When the reaction O(surface) + 2 HF(g) → 2 F(surface) + H2O(g) on initially bare tetragonal SrTiO3(001), TiO2-ended, after replacing 0.8 O per nm² by 2 F each (1.21 nm² cell) is calculated with HSE06//r²SCAN+rVV10 (remark: not checked against measurements), the mean energy change of the reaction on going from zero to this coverage is -2.46 eV.
We ran rev-vdW-DF2//r²SCAN+rVV10 on the reaction HCl(g) → Cl(surface) + 1/2 H2(g) on initially bare 4H-SiC(11-20), after adsorbing 18.6 Cl per nm² (1.07 nm² cell) (remark: r2SCAN+rVV10 missed its lab check on metals; a rebuilt layer, which a real surface needn't reach) and found that its mean energy change of the reaction on going from zero to this coverage is -0.59 eV.